formula & symmetry & functional & result \\
\hline
L21 AlZrPd2 & - & r²SCAN & width of the clear window above the lowest plasmon 0.00 eV; width of the hyperbolic range of photon energy 0.00 eV; chroma C* 7; lightness L* 69; redness a* -4; yellowness b* 5 \\
Cu4CsS3 & P4/mmm & r²SCAN+rVV10 & width of the clear window above the lowest plasmon 0.00 eV; width of the hyperbolic range of photon energy 0.34 eV; chroma C* 10; lightness L* 53; redness a* -9; yellowness b* 5 \\
WO2F & P4/mmm & r²SCAN+rVV10 & width of the clear window above the lowest plasmon 0.97 eV; width of the hyperbolic range of photon energy 0.73 eV; chroma C* 33; lightness L* 82; redness a* -8; yellowness b* 33 \\
Mo2NaS4 & Pnnm & r²SCAN & width of the clear window above the lowest plasmon 0.00 eV; width of the hyperbolic range of photon energy 0.00 eV; chroma C* 10; lightness L* 64; redness a* -2; yellowness b* -9 \\
CaTeBrF & P4/nmm & r²SCAN+rVV10 & width of the clear window above the lowest plasmon 0.00 eV; width of the hyperbolic range of photon energy 1.00 eV; chroma C* 8; lightness L* 60; redness a* -7; yellowness b* 3 \\
SrHg & Pm-3m & r²SCAN & width of the clear window above the lowest plasmon 0.00 eV; width of the hyperbolic range of photon energy 0.00 eV; lightness L* 85; least plasma energy over polarisations 5.43 eV; share of sunlight that a flat surface absorbs 28 %; plasmonic quality −ε1/ε2 at 555 nm 1.21 \\
Nb3BaO7 & I-4m2 & r²SCAN & width of the clear window above the lowest plasmon 1.63 eV; width of the hyperbolic range of photon energy 1.28 eV; chroma C* 68; lightness L* 71; redness a* 14; yellowness b* 67 \\
BaSrGa4 & P6/mmm & r²SCAN & width of the clear window above the lowest plasmon 0.00 eV; width of the hyperbolic range of photon energy 0.00 eV; chroma C* 25; lightness L* 64; redness a* 24; yellowness b* -8 \\
ZrSiO & P4/nmm & r²SCAN & width of the clear window above the lowest plasmon 0.00 eV; width of the hyperbolic range of photon energy 1.17 eV; chroma C* 7; lightness L* 72; redness a* -6; yellowness b* 3 \\
Au4Sr5 & P21/c & r²SCAN & width of the clear window above the lowest plasmon 0.00 eV; width of the hyperbolic range of photon energy 0.00 eV; chroma C* 20; lightness L* 87; redness a* -8; yellowness b* 18 \\
Zn2NiLi6Si3 & Cc & r²SCAN & width of the clear window above the lowest plasmon 0.00 eV; width of the hyperbolic range of photon energy 0.00 eV; chroma C* 23; lightness L* 60; redness a* -7; yellowness b* -22 \\
RuOsO2Br4 & C2/m & r²SCAN & width of the clear window above the lowest plasmon 0.00 eV; width of the hyperbolic range of photon energy 2.91 eV; chroma C* 6; lightness L* 69; redness a* 4; yellowness b* 4 \\
Sr2K2Sb4I3 & I4/mmm & r²SCAN & width of the clear window above the lowest plasmon 0.00 eV; width of the hyperbolic range of photon energy 2.48 eV; chroma C* 22; lightness L* 82; redness a* -4; yellowness b* 21 \\
BiSrLiTe & I4/mmm & r²SCAN+rVV10 & width of the clear window above the lowest plasmon 0.01 eV; width of the hyperbolic range of photon energy 1.91 eV; chroma C* 37; lightness L* 66; redness a* 24; yellowness b* 28 \\
Hg2AuSbF6 & P-31m & r²SCAN+rVV10 & width of the clear window above the lowest plasmon 0.00 eV; width of the hyperbolic range of photon energy 2.66 eV; chroma C* 14; lightness L* 82; redness a* 1; yellowness b* 14 \\
Ni2Ca6Si & P-3m1 & r²SCAN & width of the clear window above the lowest plasmon 0.00 eV; width of the hyperbolic range of photon energy 0.00 eV; chroma C* 17; lightness L* 84; redness a* 1; yellowness b* 17 \\
AlZnAu & F-43m & r²SCAN & width of the clear window above the lowest plasmon 0.00 eV; width of the hyperbolic range of photon energy 0.00 eV; chroma C* 23; lightness L* 95; redness a* -7; yellowness b* 22 \\
Rb2C6H & P-3m1 & r²SCAN+rVV10 & width of the clear window above the lowest plasmon 0.99 eV; width of the hyperbolic range of photon energy 0.60 eV; chroma C* 80; lightness L* 73; redness a* -3; yellowness b* 80 \\
MgPtSn & F-43m & r²SCAN+rVV10 & width of the clear window above the lowest plasmon 0.00 eV; width of the hyperbolic range of photon energy 0.00 eV; chroma C* 38; lightness L* 91; redness a* -7; yellowness b* 37 \\
TiHO & Pmmn & r²SCAN & width of the clear window above the lowest plasmon 0.00 eV; width of the hyperbolic range of photon energy 0.86 eV; chroma C* 32; lightness L* 73; redness a* -1; yellowness b* 32 \\
Bi4Na4Cs & P4/mmm & r²SCAN+rVV10 & width of the clear window above the lowest plasmon 0.00 eV; width of the hyperbolic range of photon energy 0.52 eV; chroma C* 7; lightness L* 89; redness a* -3; yellowness b* 6 \\
Nb2BiLiS4 & R-3m & r²SCAN+rVV10 & width of the clear window above the lowest plasmon 0.00 eV; width of the hyperbolic range of photon energy 0.68 eV; chroma C* 9; lightness L* 69; redness a* 7; yellowness b* -5 \\
NaB2N2 & Pmc21 & r²SCAN+rVV10 & width of the clear window above the lowest plasmon 2.82 eV; width of the hyperbolic range of photon energy 1.88 eV; chroma C* 50; lightness L* 81; redness a* -6; yellowness b* 50 \\
HgI4 & P-4m2 & r²SCAN+rVV10 & width of the clear window above the lowest plasmon 0.02 eV; width of the hyperbolic range of photon energy 1.88 eV; chroma C* 43; lightness L* 63; redness a* 31; yellowness b* 29 \\